Simulation summary

hexagonal AuInTe2 (P-6m2), at 1 GPa by LDA → relative volume variation -2.457 %
tetragonal MgLaScO4 (I4mm), at 8 GPa by PBEsol → relative volume variation -5.050 %